Calculated properties

* RbSnTe2 (space group I4/mcm, #140): DFT (r2SCAN) atomic volume 38 Å³/atom
* Hf2AuAg (space group Pmma, #51): PET-OMAD-S (machine-learned potential) incompressibility 135 GPa
* CdPb2ZnO4 (space group Imm2), at 2.5 GPa: DFT (PBEsol) calculated band gap 1.3 eV
* SnPb2TeO4Br2 (space group Amm2, #38), biaxially strained by +2.4% in the (100) plane: hybrid DFT (HSE06) calculated lowest direct bandgap 2.475 eV, hole effective mass (harmonic mean over directions) 1.263 mₑ, energy difference ΔE with respect to the unstrained lattice 5.901 meV atom⁻¹, average of the two in-plane principal stresses (tension taken as positive) 1.820 GPa
* Mn2RuGa (space group P4/mmm, #123), at p = 8 GPa: DFT (r2SCAN) net spin moment 0.0 μ_B/atom [observed: Mn2RuGa (C1b, F-43m): saturation moment per atom = 0.1 μB (cubic film)]
* Co2CuAl (space group P4/mmm, #123): DFT (r2SCAN) (remark: doubtful) ΔE_f -0.1 eV per atom
* La2AgSi (space group Fm-3m, #225): WC DOS near E_F (about ±0.2 eV) 0.979 states/eV per atom, average Fermi velocity 2.459 10⁵ m/s
* Sr2Pd3MgBi4 (space group P-4m2, #115): DFT (r2SCAN) ΔE_f -0.6 eV per atom
* Hf5Ru3 (space group P4/mmm, #123): DFT-LDA (remark: doubtful: it includes the strain energy of another functional's geometry) ΔE_f -0.5 eV per atom
* C15 UOs2: hybrid DFT (HSE06) DOS near E_F (about ±0.2 eV) 0.779 states/eV per atom, spin polarization around the Fermi energy 51.08 %, largest atomic spin magnetic moment 1.794 μB
* Hf4InC2Sb (space group P-6m2): SevenNet-l3i5 (machine-learned potential) incompressibility 129 GPa
* MgHg2Zn3Te6 (space group P3m1, #156): DFT (r2SCAN) calculated band gap 0.7 eV